Simulation summary

At the r²SCAN level, TiMn3 [Cm] shows a plasma frequency of 0.96 eV, a rms Fermi velocity of 0.91 ×10⁵ m/s, a resistivity times mean free path of 54.3 ×10⁻¹⁶ Ω m², a lowest plasma frequency of 0.81 eV, a highest plasma frequency of 1.14 eV and a resistivity times mean free path along best axis of 42.3 ×10⁻¹⁶ Ω m².